According to r2SCAN, CaPd5Au6 in Cmmm has an interband imaginary permittivity ε″ at 3 eV of 12 and an interband imaginary permittivity ε″ at 5 eV of 5.4.